DFT (r2SCAN) run on RaPb2AtF5 (P4/nmm) finished: formation energy per atom = -2.78 eV per atom
r2SCAN+rVV10 run on C3H10I3NO3Pb (C2) finished: formation energy per atom = -0.63 eV per atom
DFT (r2SCAN) run on YPd2Pt (P4/mmm) finished: formation energy per atom = -0.95 eV per atom
r2SCAN+rVV10 run on C8H24Cl2N4 (P21/c) finished: formation energy per atom = -0.30 eV per atom